Simulation summary

Compound & Symmetry & Functional & Lowest zone-center optical phonon frequency (negative if imaginary) [1/cm] \\
\hline
Mg6CuGa2 & P-62m & PBEsol & 69.97 \\